amorphous Al₂O₃ with 7.2×10¹⁴ OH/cm², reaction O-[C4H12NSi]* + HfCl4 → O-HfCl3* + [C4H12NSi]Cl at a full inhibitor layer of bis(dimethylamino)dimethylsilane (bound by SiMe2(NMe2)2 + H* → SiC4H12N* + C2H7N; 1.8 per nm²), 1.11 nm² cell, gas at 10 Pa
functional: transition-state theory on rev-vdW-DF2//r2SCAN+rVV10
remark: not checked against measurements; an unconfirmed saddle; one patch of a glass that a learned potential made; the separated products may be too high; the slab has a lower form; with estimated vibrations
log10 of the net rate per site in s⁻¹, ignoring competing reactions (150 °C): -13.4
log10 of the net rate per site in s⁻¹, ignoring competing reactions (250 °C): -11.2
log10 of the net rate per site in s⁻¹, ignoring competing reactions (350 °C): -9.7

gas-phase reaction GeMe3(acac) → GeMe2(acac) + Me, acac: acetylacetonato
functional: a collision-limit estimate on CCSD(T)//PBE0-D3(BJ)
remark: not checked against measurements
log10 of an upper bound on the high-pressure rate constant in s⁻¹ (200 °C): -8.6
log10 of an upper bound on the high-pressure rate constant in s⁻¹ (300 °C): -4.0
log10 of an upper bound on the high-pressure rate constant in s⁻¹ (400 °C): -0.8

rutile tin(IV) oxide, Pt on the Sn site (Pt_{Sn}), neutral, 1e20 defects/cm³
functional: r2SCAN + T-matrix and Boltzmann transport
remark: this method missed its lab check
mean phonon-defect scattering rate from the mass change alone (1.5 THz): 0.44 ns⁻¹
mean phonon-defect scattering rate from the mass change alone (2 THz): 2.0 ns⁻¹
mean phonon-defect scattering rate from the mass change alone (3 THz): 29 ns⁻¹
mean phonon-defect scattering rate from the mass change alone (4 THz): 22 ns⁻¹
mean phonon-defect scattering rate from the mass change alone (6 THz): 16 ns⁻¹
mean phonon-defect scattering rate from the mass change alone (8 THz): 13 ns⁻¹

oxygen vacancy with incorporated nitrogen near the interface between amorphous Al₂O₃ and the amorphous InGaZnO₄ beneath it, 5.1 Å into the amorphous Al2O3 from interface 2
functional: hybrid DFT (HSE06)
remark: one site in one model
net spin moment (charge state +3): 0.00 μB
length of the N atom's shortest bond, to O (charge state +3): 1.423 Å
intrinsic atomic orbital (IAO) charge of the N atom (charge state +3): -0.15 e

a-InGaZnO₄ model prepared by cooling at 270 K/ps, Ga atom (bonded to 4 O at 1.80 to 1.91 Å) (the lower in coupling of 2 such), defect-free, quenched sample 1
functional: HSE06 on r2SCAN geometries
remark: such values missed their lab check; a learned potential made the glass; the sign means little, as η is near 1
quadrupole coupling C_Q of ⁷¹Ga: -18.4 MHz

CCHCHCC(CHC)CHO(a) → CCHCCHO(a) + CCHCHC(a) on the ruthenium (10-15) surface
functional: optB88-vdW//rev-vdW-DF2
remark: the same calculation in rev-vdW-DF2 missed its lab check
activation barrier from the adsorbed reactant: 0.62 eV

isolated Rh⁰–Xe⁰ atom pair, lowest electronic state found, relative to the separate atoms
functional: scalar-relativistic ωB97M-V
remark: not checked against measurements
interaction energy (1.4 Å apart): 48.20 eV
interaction energy (1.5 Å apart): 31.26 eV
interaction energy (1.6 Å apart): 20.23 eV
interaction energy (1.8 Å apart): 8.084 eV
interaction energy (2 Å apart): 2.578 eV
interaction energy (2.2 Å apart): 0.351 eV

perovskite-phase CaTiO₃, stress-free, space group Pnma
functional: r2SCAN+rVV10
remark: not checked against measurements
effective coordination number of Ti: 6
largest displacement of Ti from its ideal site: 0.00 Å
largest displacement of O from its ideal site: 0.44 Å

reaction of Ge(OH)₃-OH with HF in water that breaks the Ge-O bond, 3 further explicit waters, etchant at 1 mol/L, associative path
functional: ωB97M-V/C-PCM//B3LYP-D4
remark: this method missed its lab check
Gibbs energy of the product complex relative to the separated reactants (25 °C): -6.2 kJ/mol

pristine Mo(110), MoO2Cl2 adsorbed on a full inhibitor layer of aniline (bound by aniline → C6H6N* + ½ H2; 2.6 per nm²), less one molecule per cell,, 1.54 nm² cell
functional: r2SCAN+rVV10
shortest distance from the molecule's Mo to the surface's Mo: 2.38 Å
shortest distance from the molecule's O to the surface's Mo: 2.07 Å
height of the precursor's Mo above the undisturbed layer's top heavy atom: -0.3 Å
net Bader charge of the adsorbed molecule: -2.29 e

gas-phase reaction [YF3]2 → 2 YF3
functional: a collision-limit estimate on CCSD(T)//PBE0-D3(BJ)
remark: not checked against measurements
log10 of an upper bound on the high-pressure rate constant in s⁻¹ (200 °C): -10.8
log10 of an upper bound on the high-pressure rate constant in s⁻¹ (300 °C): -5.7
log10 of an upper bound on the high-pressure rate constant in s⁻¹ (400 °C): -2.2

Rh(cyclo-CCHCHCHCH)(CO)₂* → Rh(CO)₂* + cyclo-CCHCHCHCH* on Rh(111)
functional: harmonic transition-state theory on optB88-vdW//rev-vdW-DF2
remark: the same calculation in rev-vdW-DF2 missed its lab check on barriers; the saddle has no imaginary mode on a rigid slab
log10 of the backward rate constant in s⁻¹ (300 °C, per site at unit coverages): 12.3

CNH₂(ads) → CNH(ads) + H(ads) on Ti₅Si₃(0001) with mixed Si/Ti termination
functional: harmonic transition-state theory on rev-vdW-DF2
remark: this method missed its lab check on barriers; the program warned about an electronic state; the barrier may be too low, as DFT didn't follow the whole path
log10 of the forward rate constant in s⁻¹ (200 °C): 6.6
log10 of the forward rate constant in s⁻¹ (300 °C): 7.9
log10 of the forward rate constant in s⁻¹ (400 °C): 8.7
log10 of the backward rate constant in s⁻¹ (300 °C, per site at unit coverages): -5.7

reaction Mo((CH3)3CNH)((CH3)3CN)(NH2)* → Mo((CH3)3CN)(NH2)* + (CH3)3CNH* on Mo/N-terminated β-Mo2N(001)
functional: RPBE//rev-vdW-DF2
remark: this method puts whole depositions too far uphill; the program warned about an electronic state
reaction energy (each species adsorbed separately): -0.09 eV

(111) surface of germanium with every outermost atom terminated by a single hydrogen atom, etch step (*Ge)GeHCl2 + HF(g) → *GeH + GeHCl2F(g) (HF breaking the last Ge-Ge back bond), 1.25 nm² cell
functional: r2SCAN+rVV10
remark: this method missed its lab check on barriers
activation barrier (from the adsorbed state): 2.01 eV
transition-state energy (relative to the separated reactants): 1.72 eV
reverse barrier (from the adsorbed products): 1.74 eV

near-interfacial V_O in an amorphous Al₂O₃/SiO₂ bilayer, both layers amorphous, 1.4 Å into the amorphous SiO2 from interface 2, at a site bonded to 1 Al + 1 Si, Fermi level at the VBM of amorphous Al2O3, against O2 molecules
functional: hybrid DFT (HSE06)
remark: one site in one model; not converged with the cell's size; not checked against measurements
formation energy (charge +1): 2.97 eV
formation energy (charge 0): 5.36 eV

gaseous RuCp(allyl)(CO)
functional: PBE0-D3(BJ)
dipole moment: 2.67 D
HOMO energy: -6.33 eV
calculated HOMO-LUMO gap: 5.99 eV
zero-point energy: 434.1 kJ/mol
standard entropy at 298 K: 415 J/(mol K)
harmonic wavenumber of the strongest infrared band: 2061 cm-1

(Mg, Ta)-codoped w-GaN with Mg on 33.3% and Ta on 16.7% of cation sites, stress-free, one quasi-random Ga24Mg16Ta8N48 cell
functional: hybrid DFT (HSE06)
remark: not checked against measurements
lattice constant a: 3.307 Å
lattice constant c: 5.202 Å

gas-phase reaction In(OH)2 → In(OH) + OH
functional: PBE0-D3(BJ)
remark: not checked against measurements
bond dissociation enthalpy at 298 K: 173.2 kJ/mol
reaction entropy at 298 K and 1 bar: 133 J/(mol K)

clean silver (111) surface, ordered monolayer of the thiol C10H5F17S (R-SH → RS* + ½ H2, R = 1H,1H,2H,2H-perfluorodecyl), 2.78 molecules per nm², 1 per cell
functional: optB88-vdW on rev-vdW-DF2 geometries
remark: not checked against measurements; noisy by about 0.05 eV
work function of the uncoated surface: 4.79 eV

Si₂H₆ adsorbed on F-terminated Si(100)-(2×1) with one F per dimer atom, coverage 0.85 per nm², intact
functional: r2SCAN+rVV10
remark: not checked against measurements; at best metastable, as a reacted form is lower in r2SCAN+rVV10
adsorption energy (negative if bound): -0.39 eV

aluminum-doped 4H-SiC (P6_3mc) containing 3.0×10²¹ cm⁻³ of substitutional Al_Si (6.25% of that sublattice), periodic array of neutral dopants, site beside 4 C (hexagonal), at the undoped r2SCAN lattice, site symmetry 3m, no spin-orbit coupling
functional: DFT (r2SCAN)
remark: not checked against measurements; another form is close in energy, and other methods may prefer it
shift on doping of the lowest level into which the conduction band edge splits: 0.083 eV
spectral weight of the lowest level into which the conduction band edge splits: 78 %
shift on doping of the second-lowest level into which the conduction band edge splits: 0.319 eV
spectral weight of the second-lowest level into which the conduction band edge splits: 16 %

pristine Cu(111), reaction SiMe3Cl → SiMe3* + Cl* (SiMe3Cl = chlorotrimethylsilane), 0.88 nm² cell
functional: optB88-vdW//r2SCAN+rVV10
remark: not checked against measurements
reaction energy (from the separated reactants to the adsorbed products): -0.60 eV

InAuY [P-62m], r2SCAN structure
functional: r2SCAN + SOC + Boltzmann transport with a constant mean free path
remark: the same calculation in r2SCAN missed its lab check; so anisotropic that a polycrystal's value can lie far from the mean
apparent carrier density from the size of the mean Hall coefficient at 295 K: 0.315 ×10²² cm⁻³